Calculations on ordered Cd₀.₅Hg₀.₅S [#115] with GLLB-SC yield a mean electron mass of 0.10 electron masses.

With LDA, we obtain for hexagonal sodium antimonide (ε_biax = -2% in the (0001) plane) a mean electron mass of 0.08 electron masses.

Calculations on antifluorite Rb2S [Fm-3m] with rSCAN yield a mean electron mass of 0.35 electron masses.

Calculations on AlB₂N₂P [#156] with LAK yield a mean electron mass of 0.42 electron masses.

Calculations on ordered In₀.₅Al₀.₅N [#160] with GGA-PBEsol yield a mean electron mass of 0.13 electron masses.

Calculations on InScN2 [P3m1] with r²SCAN yield a mean electron mass of 0.22 electron masses.

With GGA-PBEsol, we obtain for 3C-silicon carbide [#216] (under uniaxial strain of +2% in the [110] direction, other dimensions fixed) (remark: doubtful: the result may have an error that comes from the set-up or the analysis) a mean electron mass of 0.30 electron masses. In the lab, unstrained SiC (zincblende, F-43m) shows an electron mass of 0.31 m_e.

Calculations on ScAlN2 [R-3m] (+1.6% biaxial strain in the (0001) plane, other dimensions held) with LDA yield a mean electron mass of 0.37 electron masses.